{"formula": "SrPbHf₂O₆", "sg": "Amm2, no. 38", "case": "Hf-site Nb (Nb_Hf), 1/6 substitution", "xc": "PBEsol0", "calculated widest gap near the Fermi level [eV]": 2.645, "calculated gap between filled and empty levels [eV]": 2.273, "net spin moment of the cell [μB]": 1, "largest spin moment on one atom [μB]": 0.469}
{"formula": "HfPd₃ (0001)", "sg": "R3̄m, no. 166", "case": "film thickness 18.3 Å", "xc": "TM", "remark": "doubtful: it includes the strain energy of another functional's geometry", "surface energy [J/m2]": 1.99}
{"formula": "MgScCu₂ (101̄0)", "sg": "P6₃/mmc, no. 194", "case": "film thickness 3.8 Å", "xc": "r²SCAN+rVV10", "density of states within about 0.2 eV of the Fermi level [states/eV per atom]": 0.695}
{"formula": "MgYIr₄", "sg": "F4̄3m, no. 216", "xc": "r2SCAN", "density of states within about 0.4 eV of the Fermi level [states/eV per atom]": 0.767}
{"formula": "NaLi₅O₆", "sg": "R32, no. 155", "xc": "PBEsol", "formation energy [eV/atom]": -1.32}
{"formula": "Mg₄Ga₂N (110)", "sg": "I4₁/amd, no. 141", "case": "film thickness 4.5 Å", "xc": "PBEsol", "surface energy [J/m2]": 1.17}
{"formula": "Li₄OBrCl", "sg": "Cmcm, no. 63", "xc": "HSE06", "energy of mixing from Li4OBr2 and Li4OCl2 in the I4/mmm structure [meV/atom]": 5.822}
{"formula": "Ir2ZnGa", "sg": "P4/mmm", "case": "(110) surface, 10.6 Å film", "xc": "r2SCAN", "surface energy [J/m2]": 1.98}
{"formula": "Zr₃Pd₂Zn₇", "sg": "C2/m, no. 12", "case": "neutral Pd vacancy (V_Pd), 36-atom supercell, referenced to the pure elements", "xc": "PBEsol", "formation energy [eV]": 1.91}
{"formula": "Ba₂SrInO", "sg": "P4/mmm, no. 123", "case": "Ba-site Y (Y_Ba), 1/12 substitution", "xc": "HSE06", "density of states within about 0.4 eV of the Fermi level [states/eV per atom]": 0.475}
{"formula": "Pd₃NiGe₄", "sg": "Pm, no. 6", "case": "neutral Pd vacancy (V_Pd) (site 2 of 3), 32-atom supercell, referenced to the pure elements", "xc": "r2SCAN", "formation energy [eV]": 1.52}
{"formula": "α′-Ag₃In", "sg": "Pm3̄m, no. 221", "case": "In-site Al (Al_In), 1/8 substitution", "xc": "HSE06", "remark": "doubtful", "density of states within about 0.4 eV of the Fermi level [states/eV per atom]": 0.281}